First-principles data

Within r2SCAN+rVV10 with HSE06 band edges, a S-on-Ge antisite (S_Ge) in orthorhombic Ag2GeTeS2 in No. 44 (under the most favorable growth conditions for the defect) is found to have a ΔHf (EF = E_VBM + Eg/2) of 2.05 eV.

Within r2SCAN with HSE06 band edges, a N-site vacancy (V_N) in monoclinic Tb3ONSe2 in No. 12 (under the most favorable growth conditions for the defect) (remark: further charges may be stable) is found to have a ΔHf (EF = E_VBM + Eg/2) of 0.06 eV.

Within r2SCAN+rVV10 with HSE06 band edges, a Te-on-Se antisite (Te_Se) in tetragonal In2Ba4Te2Se5 in No. 127 (Wyckoff position 8k (0.34, 0.84, 0.2), at the defect's most favourable chemical potential limit) (remark: further charges may be stable) is found to have a ΔHf (EF = E_VBM + Eg/2) of 0.30 eV.

Zn vacancy in BeZnGe2As4 in I-4 (in the growth that favours it most) was studied in r2SCAN with HSE06 band edges, where its ΔHf (EF = E_VBM + Eg/2) equals 1.32 eV.